Simulation summary

## half-Heusler LiInSn (F-43m), Pb substituting for In, 1 in 8
PBEsol results
remark: doubtful: it includes the strain energy of another functional's geometry
substitution energy: 0.7 eV